DFT results

| crystal | space group | method | remark | result |
|---|---|---|---|---|
| Mg4NiO4(OH)2 | P-3m1 | r²SCAN+U+rVV10 | the magnetic order is undecided | maximum local magnetic moment 1.70 Bohr magnetons; saturation magnetic polarisation J_s 0.21 T; E(lowest non-FM order) − E(FM) 0.0 meV per magnetic atom |
| triclinic BiMnVO5 | #2 | r2SCAN | - | maximum local magnetic moment 4.05 Bohr magnetons; saturation magnetic polarisation J_s 0.00 T; E(lowest non-FM order) − E(FM) -3 meV per magnetic atom |
| monoclinic Sc4ZrO | #15 | r2SCAN | - | maximum local magnetic moment 0.12 Bohr magnetons; saturation magnetic polarisation J_s 0.00 T; abs((N_↑ − N_↓)/(N_↑ + N_↓)) at E_F 0.00 %; E(lowest non-FM order) − E(FM) -5 meV per magnetic atom |
| ZrFe6Ga6 | Immm | r2SCAN | - | maximum local magnetic moment 2.56 Bohr magnetons; saturation magnetic polarisation J_s 0.90 T; abs((N_↑ − N_↓)/(N_↑ + N_↓)) at E_F 42 %; E(lowest non-FM order) − E(FM) 25 meV per magnetic atom |